DFT results

CNa2O2Ti2 (R-3m, no. 166); a learned potential, on a structure that the potential relaxed and DFT didn't; equilibrium volume V0 from ML force field relaxation only (no DFT relaxation) 12.65 Å^3/atom; MLIP formation energy (MLIP-relaxed structure, no DFT relaxation) -1.785 eV per atom; machine-learned force field energy above the hull of competing phases (MLFF-optimised geometry, not optimised by DFT) 62 meV atom⁻¹